{"formula": "amorphous TiO2 surface with an OH density of 4.1 nm⁻² and chemisorbed O-MoO2(acac)* formed when MoO2(acac)2 reacts at O-H* and releases Hacac", "case": "reaction MoO2(acac)* + H2 → MoHO2* + Hacac, 1.46 nm² cell, gas at 10 Pa", "xc": "transition-state theory on optB88-vdW//r2SCAN+rVV10", "remark": "not checked against measurements; a higher saddle may lie on the way; one patch of a glass that a learned potential made; the precursor's own reaction is doubtful", "Arrhenius activation energy of the reaction from the adsorbed state (250 °C) [eV]": 1.58, "log10 of the rate constant of the reaction from the adsorbed state in s⁻¹ (250 °C)": -3.5, "log10 of the reverse rate constant in s⁻¹ (250 °C)": 7.3, "log10 of the reaction probability per collision (250 °C)": -18.4}
{"formula": "bare W(110) slab", "case": "reaction [C8H17S]* + Mo(CO)6 → [C8H17S]Mo(CO)5* + CO at a full inhibitor layer of 1-octanethiol (bound by OctSH → C8H17S* + ½ H2; 6.1 per nm²), 1.48 nm² cell, gas at 10 Pa", "xc": "transition-state theory on rev-vdW-DF2//r2SCAN+rVV10", "remark": "not checked against measurements; from a constrained structure, not a true saddle; with estimated vibrations", "Arrhenius activation energy of the reaction from the adsorbed state (250 °C) [eV]": 4.78, "log10 of the rate constant of the reaction from the adsorbed state in s⁻¹ (250 °C)": -36.1, "log10 of the reaction probability per collision (250 °C)": -51.2}
{"formula": "amorphous Si3N4 with 4.3×10¹⁴ cm⁻² NH2 and 4.3×10¹⁴ cm⁻² NH", "case": "reaction [C2H4S2]H* + Ru(EtCp)2 → [C2H4S2]Ru(EtCp)* + EtCpH (Ru(EtCp)2 = bis(ethylcyclopentadienyl)ruthenium) at a full inhibitor layer of 1,2-ethanedithiol (bound by ethanedithiol + NH2* → C2H5S2* + NH3; 3.4 per nm²), less one molecule per cell,, 1.16 nm² cell, gas at 10 Pa", "xc": "transition-state theory on ωB97M-V//r2SCAN+rVV10", "remark": "not checked against measurements; a lower path may exist; its edge-sharing tetrahedra may be unusually reactive; one patch of a glass that a learned potential made; the reference layer relaxed to a lower form; the slab has a lower form; with estimated vibrations", "Arrhenius activation energy of the reaction from the adsorbed state (250 °C) [eV]": 2.13, "log10 of the rate constant of the reaction from the adsorbed state in s⁻¹ (250 °C)": -6.7, "log10 of the reverse rate constant in s⁻¹ (250 °C)": 1.8, "log10 of the forward rate per site in s⁻¹, ignoring the reverse reaction (250 °C)": -12.6}
{"formula": "bare Ru(0001) slab", "case": "reaction Al(iBu)3 → C12H26Al* + H* (by C-H scission; Al(iBu)3 = triisobutylaluminium) at a full inhibitor layer of butanethiol (bound by BuSH → C4H9S* + ½ H2; 5.7 per nm²), less one molecule per cell,, 1.57 nm² cell, gas at 10 Pa", "xc": "transition-state theory on rev-vdW-DF2//r2SCAN+rVV10", "remark": "not checked against measurements; an unconfirmed saddle; with estimated vibrations", "Arrhenius activation energy of the reaction from the adsorbed state (250 °C) [eV]": 0.73, "log10 of the rate constant of the reaction from the adsorbed state in s⁻¹ (250 °C)": 5.9, "log10 of the reverse rate constant in s⁻¹ (250 °C)": 11.5, "log10 of the reaction probability per collision (250 °C)": -8.0}
{"formula": "amorphous Al2O3 with 7.2 × 10¹⁴ F atoms/cm²", "case": "reaction Ru(dmbd)(CO)3 → Ru(dmbd)(CO)2* + CO (Ru(dmbd)(CO)3 = tricarbonyl(2,3-dimethylbutadiene)ruthenium), 1.11 nm² cell, gas at 10 Pa", "xc": "transition-state theory on ωB97M-V//r2SCAN+rVV10", "remark": "r2SCAN+rVV10 missed its lab check on sticking probabilities; one patch of a glass that a learned potential made; the slab has a lower form", "Arrhenius activation energy of the reaction from the adsorbed state (250 °C) [eV]": 1.34, "log10 of the rate constant of the reaction from the adsorbed state in s⁻¹ (250 °C)": 0.8, "log10 of the reverse rate constant in s⁻¹ (250 °C)": 9.8, "log10 of the reaction probability per collision (250 °C)": -7.6}
{"formula": "bare (100) face of TiN", "case": "reaction Mo(CO)6 → Mo(CO)5* + CO* at a full inhibitor layer of 3-hexyne (bound by hexyne → C6H9* + ½ H2; 2.8 per nm²), 1.78 nm² cell, gas at 10 Pa", "xc": "transition-state theory on rev-vdW-DF2//r2SCAN+rVV10", "remark": "not checked against measurements; from a constrained structure, not a true saddle; its electronic state is in doubt; with estimated vibrations", "Arrhenius activation energy of the reaction from the adsorbed state (250 °C) [eV]": 1.26, "log10 of the rate constant of the reaction from the adsorbed state in s⁻¹ (250 °C)": -1.6, "log10 of the reverse rate constant in s⁻¹ (250 °C)": 7.7, "log10 of the forward rate per site in s⁻¹, ignoring the reverse reaction (250 °C)": -11.7}
{"formula": "amorphous HfO2 with 6.7 OH per nm²", "case": "reaction [C3H7O]* + HfCl4 → Cl* + [C3H7O]HfCl3 at a full inhibitor layer of isopropanol (bound by iPrOH + OH* → C3H7O* + H2O; 5.0 per nm²), 1.19 nm² cell, gas at 10 Pa", "xc": "transition-state theory on rev-vdW-DF2//r2SCAN+rVV10", "remark": "not checked against measurements; from a constrained structure, not a true saddle; one patch of a glass that a learned potential made; other bonds change too; the top may be a constrained point on the way into the layer; with estimated vibrations", "Arrhenius activation energy of the reaction from the adsorbed state (250 °C) [eV]": 1.07, "log10 of the rate constant of the reaction from the adsorbed state in s⁻¹ (250 °C)": 1.2, "log10 of the reverse rate constant in s⁻¹ (250 °C)": 0.7, "log10 of the reaction probability per collision (250 °C)": -12.4}
{"formula": "bare tetragonal W2N(001), β-Mo2N-type", "case": "reaction HfCl4 → HfCl3* + Cl* at a full inhibitor layer of (dimethylamino)trimethylsilane (bound by SiMe3(NMe2) → SiC5H14N* + ½ H2; 2.0 per nm²), less one molecule per cell,, 1.46 nm² cell, gas at 10 Pa", "xc": "transition-state theory on r2SCAN+rVV10", "remark": "not checked against measurements; its electronic state is in doubt; the slab has a lower form; with estimated vibrations", "Arrhenius activation energy of the reaction from the adsorbed state (250 °C) [eV]": 0.38, "log10 of the prefactor of the reaction from the adsorbed state in s⁻¹ (250 °C)": 13.1, "log10 of the rate constant of the reaction from the adsorbed state in s⁻¹ (250 °C)": 9.5, "log10 of the reverse rate constant in s⁻¹ (250 °C)": 11.7, "log10 of the forward rate per site in s⁻¹, ignoring the reverse reaction (250 °C)": 4.1}
{"formula": "bare Cu(111)", "case": "reaction Ru(EtCp)2 → Ru(EtCp)* + EtCp* (Ru(EtCp)2 = bis(ethylcyclopentadienyl)ruthenium) at a full inhibitor layer of 1,3-diisopropylimidazol-2-ylidene (bound by IiPr → IiPr*; 1.3 per nm²), less one molecule per cell,, 1.48 nm² cell, gas at 10 Pa", "xc": "transition-state theory on optB88-vdW//r2SCAN+rVV10", "remark": "not checked against measurements; with estimated vibrations", "Arrhenius activation energy of the reaction from the adsorbed state (250 °C) [eV]": 2.13, "log10 of the rate constant of the reaction from the adsorbed state in s⁻¹ (250 °C)": -6.7, "log10 of the reverse rate constant in s⁻¹ (250 °C)": -0.7, "log10 of the reaction probability per collision (250 °C)": -13.0}
{"formula": "(0001)-oriented 4H-SiC whose topmost Si atoms each carry one OH", "case": "reaction O-H* + RuCp2 → O-Ru(C5H5)* + CpH (RuCp2 = bis(cyclopentadienyl)ruthenium), 0.98 nm² cell, gas at 10 Pa", "xc": "transition-state theory on ωB97M-V//r2SCAN+rVV10", "remark": "r2SCAN+rVV10 missed its lab check on sticking probabilities; a lower path may exist; on the hexagonally stacked one of this polytype's two terraces", "Arrhenius activation energy of the reaction from the adsorbed state (250 °C) [eV]": 2.97, "log10 of the rate constant of the reaction from the adsorbed state in s⁻¹ (250 °C)": -16.2, "log10 of the reverse rate constant in s⁻¹ (250 °C)": -1.3, "log10 of the reaction probability per collision (250 °C)": -27.5}
{"formula": "amorphous SiO2 film surface with an areal OH density of 4.1/nm²", "case": "reaction [C8H17O3P]H* + Ru(EtCp)2 → [C8H17O3P]Ru(EtCp)* + EtCpH (Ru(EtCp)2 = bis(ethylcyclopentadienyl)ruthenium) at a full inhibitor layer of octylphosphonic acid (bound by OctPO3H2 + OH* → PC8H18O3* + H2O; 4.1 per nm²), 1.45 nm² cell, gas at 10 Pa", "xc": "transition-state theory on optB88-vdW//r2SCAN+rVV10", "remark": "not checked against measurements; from a constrained structure, not a true saddle; one patch of a glass that a learned potential made; the slab has a lower form; with estimated vibrations", "Arrhenius activation energy of the reaction from the adsorbed state (250 °C) [eV]": 5.40, "log10 of the rate constant of the reaction from the adsorbed state in s⁻¹ (250 °C)": -40.9, "log10 of the reaction probability per collision (250 °C)": -52.2}
{"formula": "amorphous RuO2 film on Ru(0001) bearing 3.8 OH/nm² (model of the native oxide on Ru)", "case": "reaction Ru(EtCp)2 → C14H17Ru* + H* (by C-H scission; Ru(EtCp)2 = bis(ethylcyclopentadienyl)ruthenium) at a full inhibitor layer of acetic acid (bound by AcOH + OH* → C2H3O2* + H2O; 3.8 per nm²), 1.57 nm² cell, gas at 10 Pa", "xc": "transition-state theory on rev-vdW-DF2//r2SCAN+rVV10", "remark": "not checked against measurements; an unconfirmed saddle; its electronic state is in doubt; one patch of a glass that a learned potential made; with estimated vibrations", "Arrhenius activation energy of the reaction from the adsorbed state (250 °C) [eV]": 1.79, "log10 of the rate constant of the reaction from the adsorbed state in s⁻¹ (250 °C)": -3.7, "log10 of the reverse rate constant in s⁻¹ (250 °C)": 6.9, "log10 of the forward rate per site in s⁻¹, ignoring the reverse reaction (250 °C)": -10.0}